First-principles data

r2SCAN+rVV10 gives the polar Pca2₁ phase of Hf$_{0.5}$Zr$_{0.5}$O$_2$ with 6.25 cat.% Ge (ε = -3% (biaxial), (001) film, Hf$_{15}$Zr$_{15}$Ge$_2$O$_{64}$ SQS supercell, uniform P reversal along the tetragonal-mediated path) a volume per cation site (at the transition state) of 32.01 Å³ and a computed band gap (at the transition state) of 4.5 eV.

HSE06 on r2SCAN+rVV10 geometries predicts that an unsupported (110) nanosheet comprising 4 cationic layers of t-ZrO$_2$ (P42/nmc) (clean slab with symmetry constraints, indexed to a 3.6 × 3.6 × 5.2 Å bulk cell) (remark: not checked against measurements; keeps its phase only while its symmetry is held; the k-mesh can miss a band edge) has an ionisation energy (mean of both faces) of 8.07 eV, an electron affinity (mean of both faces) of 3.49 eV and a computed band gap (counting any surface states) of 4.6 eV.

RPBE on r2SCAN geometries gives an Mo atom inserted into amorphous Ru$_{50}$Ta$_{50}$ (largest interstitial voids as initial sites, relaxed, arithmetic mean over sites) (remark: the same calculation in r2SCAN missed its lab check; a learned potential made the glass; single hops understate the barrier to diffusion) a barrier of the easiest single hop of 1.50 eV.

r2SCAN on r2SCAN+rVV10 geometries predicts that a C atom (in C3H3N2; bonded to 2 N, and to 2 Mo of the surface) of reacted imidazole (split into C3H3N2 (on Mo) and H (on Mo)) on Mo(110)-(2×1) with 0.5 ML of O in threefold hollow sites (surface coverage 0.89 nm⁻²) (remark: other products may be lower) has a Bader charge of C (ground state) of 0.76 e, a Bader charge of C (with the core hole, counting its charge) of -0.22 e and an adsorbate's gain of Bader electrons with the core hole (which overstates the charge transfer) of 0.78.

LDA on r2SCAN geometries predicts that the coherent (111) twin boundary in GaNi$_3$ (Pm$\bar{3}$m, cubic) (remark: not checked against measurements) has a fault energy of 11.6 mJ/m².

HSE06 on r2SCAN geometries gives an O atom (bonded to 2 In and 1 Zn; to 3 In and 1 Zn without the defect; 2.61 Å from the defect) at an O vacancy holding two H (charge 0; as two H on metals; the missing O was bonded to 2 In and 1 Ga; nearest metals Ga at 1.8 Å, In at 2.1 Å, In at 2.4 Å, Ga at 3.4 Å and Zn at 3.5 Å) in amorphous 3:1:2 indium-gallium-zinc oxide (remark: such values missed their lab check; a learned potential made the glass) a quadrupole coupling C_Q of ¹⁷O of 5.05 MHz.

RPBE + transition-state theory with r2SCAN vibrations gives V_ZrV_Si in zirconium monosilicide (Cmcm, orthorhombic) (remark: the same calculation in r2SCAN missed its lab check on diffusion in compounds) a log10 of the defect's own diffusion coefficient in cm²/s at 300 °C (along a) of -18.2.

HSE06-D3(BJ)//r2SCAN+rVV10 predicts that the reaction O-H* + SiMe3(NMe2) → O-SiMe3* + HNMe2 (first ligand exchange) on hydroxylated bixbyite In2O3(111), with 3.4 bridging OH per nm² (1.78 nm² cell) (remark: r2SCAN+rVV10 missed its lab check on barriers; a lower path may exist; the saddle may be that of another motion) has an activation barrier (from the adsorbed state) of 0.76 eV, a transition-state energy (relative to the separated reactants) of -0.30 eV, a reverse barrier (from the adsorbed products) of 0.65 eV and an overall barrier (largest rise from any state to a later one, desorption included) of 0.83 eV.

LC-ωPBE-D3(BJ)/SMD//B3LYP-D4 gives the Si–N bond-breaking reaction between NH$_2$O⁻ and a cluster mimicking silicon nitride (Si(NH$_2$)$_3$-NHSiH$_3$) under aqueous conditions (explicit solvation by 3 further H2O, 1 mol dm⁻³ etchant, by an associative mechanism) (remark: this method missed its lab check; in ωB97M-V/SMD it lies below a neighboring minimum, so is no barrier from that side) a Gibbs energy of the third transition state relative to the separated reactants (Si-N breaks, 25 °C) of 56.6 kJ/mol.

rev-vdW-DF2 predicts that an acetylacetonate (acac) adlayer on Ru(10$\bar{1}$1) (1.59 nm² cell, acac: acetylacetonate) has a work function (0.6 per nm²) of 4.61 eV, a mean Bader charge per adsorbate (0.6 per nm²) of -1.04 e, a work function (1.3 per nm²) of 4.17 eV, a mean Bader charge per adsorbate (1.3 per nm²) of -1.09 e, a work function (1.9 per nm²) of 3.84 eV and a mean Bader charge per adsorbate (1.9 per nm²) of -1.12 e.

HSE06 on r2SCAN geometries gives an O atom (bonded to 1 In, 1 Ga and 2 Zn; 2.91 Å from the defect) at an O vacancy holding two H (charge +2; as one H on metal and a hydroxyl; the missing O was bonded to 1 In, 1 Ga and 1 Zn; nearest metals In at 2.0 Å, Ga at 2.0 Å, Zn at 2.5 Å, Zn at 2.9 Å and Ga at 2.9 Å) in amorphous InGaZnO4 (cooled at 3 K/ps) (remark: such values missed their lab check; a learned potential made the glass) a quadrupole coupling C_Q of ¹⁷O of -2.76 MHz.

rev-vdW-DF2 gives rutile nickel difluoride (P4$_2$/mnm, tetragonal) (remark: not checked against measurements; open d shells are described poorly without a U) a harmonic enthalpy of formation at 298 K (from solid Ni and F2 gas at 1 bar) of -1.762 eV/atom.

HSE06 on r2SCAN geometries predicts that an O atom (bonded to 1 In and 3 Zn at 1.94 to 2.23 Å) in indium zinc oxide (amorphous, 1 In per 1 Zn) (non-defective cell, melt-quench realization 4) (remark: such values missed their lab check; a learned potential made the glass; the sign means little, as η is near 1) has a quadrupole coupling C_Q of ¹⁷O of 2.06 MHz.

scalar-relativistic ωB97M-V gives an isolated neutral V–Pt atom pair (b = 0 trajectory on the lowest electronic state found, as a function of relative translational energy) (remark: not checked against measurements; lacks spin-orbit coupling, which matters here) a distance of closest approach (at 1 eV) of 1.692 Å, a distance of closest approach (at 3 eV) of 1.623 Å, a distance of closest approach (at 10 eV) of 1.482 Å, a distance of closest approach (at 30 eV) of 1.302 Å and a distance of closest approach (at 100 eV) of 1.072 Å.

CCSD(T)//ωB97X-D3(BJ) gives the unimolecular decomposition of C$_3$H$_6$(g) to CH$_3$CCH$_2$(g) and H(g) (parent molecule: propene) (remark: not checked against measurements) a bond dissociation energy at 0 K of 4.57 eV.

LC-ωPBE-D3(BJ)/SMD//B3LYP-D4 with no outer waters and a literature proton hydration energy predicts that the protolytic equilibrium [SeO(OH)$_2$] ⇌ [SeO$_2$(OH)]⁻ + H⁺ in aqueous medium (remark: the same calculation in ωB97M-V/SMD missed its lab check; the method's mean absolute error on like measurements is 4.1 log units) has a pKa at 25 °C of 6.1.

r²SCAN predicts that SiGe (F-43m) with Sb on 3.7% of the Si sites (8.7×10²⁰ cm⁻³) (ordered alloy, periodic array of neutral dopants, at the undoped r2SCAN lattice, no spin-orbit coupling) (remark: not checked against measurements) has a number of free electrons per dopant of 1.

r²SCAN predicts that interstitial O at the metastable form of the coincidence interface of C54 TiSi2(001) with N-terminated TiN(111) (one solute atom per 1.38 nm², matched at 7:19 surface cells, rotated by 4.2°, TiN strained by -3.1% and -3.6%, with a the shortest axis and c the longest) (remark: this method missed its lab check; an idealized interface, with no sites tried inside the TiN; the clean interface may be only metastable; the fracture surfaces are metastable; the host has moments that may be an artifact; the conductor would break within itself first) has a Rice-Wang change in the work of separation per solute atom (negative if embrittling) (solute on the TiSi2 fracture surface) of -2.38 eV and a change in the work of separation per area (solute on the TiSi2 fracture surface) of -0.28 J/m².

r2SCAN on HSE06 geometries gives aluminum replacing hafnium ($\mathrm{Al_{Hf}}$) in monoclinic hafnium dioxide (P2$_1$/c, monoclinic) (charge 0, spin 1/2, about C1 symmetry, nucleus: O with 3 Hf at 2.04 to 2.17 Å, 2.74 Å from the atom with the most spin) (remark: a lower, rearranged state exists) a quadrupole coupling eQVzz/h of ¹⁷O of 1.14 MHz and a net spin on the atom (in its Voronoi cell) of 0.054 electrons.

optB86b-vdW on r2SCAN geometries gives tin replacing nitrogen ($\mathrm{Sn_{N}}$) in zirconium mononitride (Fm$\bar{3}$m, cubic) (element-rich limits at μ$_i$ = μ$_i$(pure element) or where a vacancy formation energy reaches zero, other compounds neglected) (remark: not checked against measurements) a solution energy (Zr-rich, Sn from bulk Sn) of 6.56 eV and a solution energy (N-rich, Sn from bulk Sn) of 9.38 eV.

PBEsol gives polar orthorhombic (Pca21) ZrO2 with Gd on 6.25% of the cation sites and compensating vacancies on 1.56% of the O sites ((001) film at 0% biaxial strain, one quasi-random Zr30Gd2O63 cell, lowest unconstrained path found for polarization reversal in 32 formula units) (remark: not checked against measurements) a switching barrier of 19.0 meV per formula unit.

HSE06 gives C on O's site next to interstitial Cu in α-quartz SiO2 (P3221) (charge +1, spin 1, about C1 symmetry, nucleus: C with 2 Si at 1.79 Å and 1 Cu at 1.90 Å, part of the defect and with the most spin) (remark: the ground state is unsure) a principal ¹³C hyperfine value (smallest in size) of 10.2 MHz, a principal ¹³C hyperfine value (middle in size) of 62.1 MHz, a principal ¹³C hyperfine value (largest in size) of 114 MHz and a core-polarization part of the isotropic ¹³C hyperfine coupling of -57.8 MHz.

r2SCAN + SOC gives Heusler Ga$_2$IrLi (r2SCAN lattice parameters and atomic positions) a mean Fermi velocity of 8.98 ×10⁵ m/s.

transition-state theory on optB88-vdW//r2SCAN+rVV10 predicts that the reaction Mo(PhEt)2 → C16H19Mo* + H* (by C-H scission, on the surface's metal atoms; Mo(PhEt)2 = bis(ethylbenzene)molybdenum) at a full inhibitor layer of trimethoxy(propyl)silane (bound by Si(nPr)(OMe)3 → SiC5H13O2* + CH3O*; 1.7 per nm²) on clean TiN(100) surface (1.78 nm² slab cell, gas phase at 10 Pa) (remark: not checked against measurements; an unconfirmed saddle; with estimated vibrations) has a log10 of the rate constant of the reaction from the adsorbed state in s⁻¹ (250 °C) of -7.0.

r2SCAN-D4/SMD//B3LYP-D4 gives F⁻ attack on a GeH$_2$(SiH$_3$)-SiH$_3$ cluster representing SiGe with Ge–Si bond rupture in aqueous medium (direct mechanism with no adduct intermediate, 3 additional explicit waters, etchant concentration 1 mol/L) (remark: this method missed its lab check; the change with temperature is unreliable; ωB97M-V's barriers for Ge and SiGe are far above those from measured etch rates) a log10 of the Eyring rate per bond in s⁻¹ (80 °C, 1 mol/L of etchant) of -14.3.

ωB97M-V//ωB97X-D3(BJ) gives the formation of AlH(CH$_2$)(CH$_3$) and H$_2$O from AlH(CH$_3$)$_2$ and OH via gas-phase abstraction (remark: this method missed its lab check on activation energies; the saddle lies below the separated products) an activation enthalpy at 298 K (from separated reactants, doublet path) of -102.5 kJ/mol.

r2SCAN+rVV10 gives the reaction SiHCl3(g) → SiHCl2* + Cl* (dissociative adsorption; SiHCl2 goes to the Ge atom and Cl to the Si atom) at two bonded surface atoms (bare Si and bare Ge) on otherwise H-covered Si(110) (1.25 nm² cell) (remark: not checked against measurements) an adsorption energy before reaction (negative if bound) of -0.36 eV and a reaction energy (from the separated reactants to the product) of -2.11 eV.

r2SCAN+rVV10 predicts that the reaction Si-N + HF → Si-F + H-N of one molecule with one Si-N bond in a-Si$_3$N$_4$ (prior to adsorption, one representative bond of length 1.75 Å between the Si to be attacked (bound to 4 N) and the leaving N (bound to 3 Si, at 113° and 123° to the bond)) (remark: a learned potential made the glass) has a Bader charge of the attacked Si of 3.08 e and a Bader charge of the leaving N of -2.32 e.

rev-vdW-DF2 gives single Nb atom on free-standing monolayer 1H-TaS$_2$ with one S of the top layer substituted by O (adatom arriving from the upper side, at its relaxed position) a Bader charge of Nb of 1.26 e, a Hirshfeld moment of Nb of 0.00 μB, a net spin moment of 0 μB, a shortest Nb-O distance of 1.95 Å, a shortest Nb-S distance of 2.34 Å and a shortest Nb-Ta distance of 2.75 Å.

scalar-relativistic CCSD(T) gives an isolated neutral B–W atom pair (lowest state found, E(AB) − E(A) − E(B)) (remark: not checked against measurements) an interaction energy (0.15 Å apart) of 10802.4 eV, an interaction energy (0.2 Å apart) of 5943.3 eV, an interaction energy (0.25 Å apart) of 3612.5 eV, an interaction energy (0.3 Å apart) of 2357.2 eV, an interaction energy (0.35 Å apart) of 1599.8 eV and an interaction energy (0.4 Å apart) of 1112.3 eV.

ωB97M(2)//PBE0-D3(BJ) predicts that the gas-phase reaction Rh(MeCp)(cod) + H2 → RhH(cod) + MeCpH (cod: 1,5-cyclooctadiene) (remark: not checked against measurements; far from the other functionals) has a reaction enthalpy at 298 K of 243.0 kJ/mol.

PBE0-D3(BJ)//ωB97X-D3(BJ) predicts that the reactant complex of the gas-phase reaction Mo(MeCp)(CO)2(NO) + Si(NH2)4 → Mo(NH2)(CO)2(NO) + Si(NH2)3(cyclo[C(CH3)CHCHCHCH]) (singlet; second reactant: a molecular model of an amino group; surface modeled: silicon nitride) (remark: not checked against measurements) has an enthalpy at 298 K relative to the separated reactants of -25.4 kJ/mol.